Simulation summary

We ran r2SCAN on Ru4Al7Sb [P-1] (far pair) and found that its minimum distance between the two antimony atoms is 4.036 Å.

We ran r2SCAN+D3(BJ) on Ta₃W₃S₆SbTe₅ [Cm, monoclinic] (far configuration) and found that its minimum distance between the two antimony atoms is 7.131 Å.

When K3Na3Pt3SbTe5 [P1] (far pair) is calculated with HSE06, the minimum distance between the two antimony atoms is 4.905 Å.

When Pb₄Sn₄Se₂SbTe₅ [Cm, monoclinic] (far configuration) is calculated with r2SCAN, the minimum distance between the two antimony atoms is 7.640 Å.

When Y₈SbB₁₈ [C2/m, monoclinic] (near configuration) is calculated with r2SCAN, the minimum distance between the two antimony atoms is 3.671 Å.

We ran r2SCAN on Ti₁₁SbAl₄C₈ [Aem2, orthorhombic] (far configuration) and found that its minimum distance between the two antimony atoms is 5.297 Å.